DFT results

orthorhombic Rb-Ni-Bi compound Rb₂NiBi₂ in Cmcm, No. 63
functional: LDA
net magnetization: 0.01 μB/atom

rhombohedral praseodymium aluminum oxide (PrAlO₃) in R3̄c, No. 167
functional: PBEsol+SOC
net magnetization: 0.39 μB/atom

NdN in Fm-3m
functional: LDA
net magnetization: 1.47 μB/atom
lab value: saturation moment per atom = 1.55 μB (NaCl type, 0 K)

Co-Pt-Ni-Al compound Co₂PtNi₂Al₅, film with its surfaces parallel to the (101) planes, thickness t ≈ 8 Å (ordered-cell indices)
functional: PBEsol
net magnetization: 0.10 μB/atom